crystal, space group, theory, σ_abs/V for a small spherical nanoparticle in water at λ = 400–700 nm [μm²/μm³], σ_abs/V for a small spherical nanoparticle in water at λ = 700–1350 nm [μm²/μm³]
Ga3IrRu2Zr3, P-62m, r²SCAN, 9.8, 6.2
IrRu2Ni2, P21/m, r²SCAN, 7.0, 2.2